Computed values

DFT-PBEsol gives atomic phosphorus adsorbed on the (111) surface of Cu (No. 225) (P* in the middle of the terrace (CN = 4 to terrace Cu), one adsorbate per 7.6 Å step length, non-reconstructed (332) vicinal slab, 11.7 Å terraces, close-packed B-step with a triangular microfacet) a height above the unrelaxed terrace of 1.53 Å and a shortest P-Cu distance of 2.16 Å. DFT-PBEsol gives atomic phosphorus adsorbed on the (0001) surface of Ru (No. 194) (close-packed A step (square-faceted riser), non-reconstructed (01-19) vicinal with terraces of mean width 10.5 Å bounded alternately by A and B steps, P midway between steps at an hcp hollow site with 3 terrace Ru neighbors, line density 1 P per 8.1 Å of step) a height above the unrelaxed terrace of 1.57 Å and a shortest P-Ru distance of 2.28 Å. DFT-PBEsol predicts that adsorbed atomic C on the (111) surface of Al (Fm-3m) (unreconstructed, with the B step (close-packed, with a triangular microfacet), on the vicinal (332) surface with terraces 13.1 Å wide, one C per 8.5 Å of step, with C in the terrace's middle, in an fcc hollow, bonded to 3 Al of the terrace) has a height above the unrelaxed terrace of 0.88 Å and a shortest C-Al distance of 1.91 Å. DFT-PBEsol predicts that adsorbed atomic Cl on the (111) surface of Ir (Fm-3m) (unreconstructed, with the B step (close-packed, with a triangular microfacet), on the vicinal (332) surface with terraces 12.5 Å wide, one Cl per 8.1 Å of step, with Cl in the terrace's middle, in an fcc hollow, bonded to 3 Ir of the terrace) has a height above the unrelaxed terrace of 1.81 Å and a shortest Cl-Ir distance of 2.45 Å. DFT-PBEsol predicts that the Ge impurity on the (110) surface of Mo (No. 229) ((5 4 -1) vicinal without reconstruction, Ge adatoms on 11.5 Å wide terraces separated by steps running along [1-11], Ge–Ge spacing 8.1 Å parallel to the steps) has a height above the unrelaxed terrace of 1.81 Å and a shortest Ge-Mo distance of 2.49 Å.